DFT results

r²SCAN+U gives double perovskite MnCoLu₂O₆ a calculated electronic band gap of 1.91 eV.